DFT results

Compound	System	Functional	Remark	Quadrupole coupling C_Q of ¹⁷O [MHz]
amorphous InGaZnO4 (cooled at 3 K/ps)	O atom (bonded to 2 In and 2 Zn at 1.97 to 2.19 Å), defect-free, quenched sample 7	HSE06 on r2SCAN geometries	such values missed their lab check; a learned potential made the glass	2.87